At the r2SCAN+rVV10 level, NaTl$_2$YCl$_6$ (space group #148) shows a mean atomic volume of 28.1 A^3/atom.
According to GGA-PBE, Ag$_2$Mn$_3$F$_{12}$ (space group #115) has a magnetic moment of 0.65 Bohr magnetons per atom.
At the HSE06 hybrid DFT level, PaNSe (space group #129) shows a calculated band-gap energy of 0.39 eV.
At the r2SCAN meta-GGA level, Ru$_2$TiGe (space group #225) (temperature: 900, doping: 20) shows an n-type Fermi surface complexity factor N$_v$*K* at 10²⁰ cm⁻³ and 900 K of 3.9, an n-type PF_best/PF_worst at 900 K and the optimal doping for the best axis of 1.0, a N$_v$*K* for holes (p = 10²⁰ cm⁻³, T = 900 K) of 2.4 and a thermoelectric power factor (PF) anisotropy ratio, best/worst axis, with hole doping optimised for the best axis (T = 900 K) of 1.0.
According to r2SCAN meta-GGA, ZrFeSb (space group Pnma) has a mean atomic volume of 18.6 A^3/atom.
According to HSEsol, Li4LaBr5 (space group R3m) has a magnetic moment of 0.00 Bohr magnetons per atom.
At the r2SCAN+rVV10 level, Zr$_2$AsTe$_2$ (space group #166) (element: As) shows an As EFG V$_{zz}$ of -1.42 10²¹ V/m², a field-gradient asymmetry (V$_{xx}$ − V$_{yy}$)/V$_{zz}$ at the As nucleus of 0.00, an arsenic-75 nuclear quadrupole coupling of 10.7 MHz and a ν$_{NQR}$(⁷⁵As) of 5.40 MHz.
At the GGA-PBE level, EuRu2P2 (space group I4/mmm) shows a formation energy of -0.98 eV atom⁻¹.
According to rev-vdW-DF2, beta-titanium trichloride has a theoretical density of 2.71 g/cm3, an E$_{hull}$ (compound itself excluded from the hull) of -62 meV/atom and a DOS at the Fermi level of 0.66 per eV per atom. In the lab, TiCl3 (hexagonal) shows a density of 2.64 g/cm³ (298 K).
According to r2SCAN+rVV10, Rb$_2$Zn$_3$Ga$_3$As$_6$ (space group #155) has a mean atomic volume of 24.4 A^3/atom.
At the PBE against the same mixture level, LaCuBi$_2$ (space group #129) (compare: mixture) shows a formation energy from competing phases (GGA-PBE) of -21 meV/atom.
According to r2SCAN meta-GGA, RbKSrBr$_4$ (space group #74) has a formation energy of -2.14 eV atom⁻¹.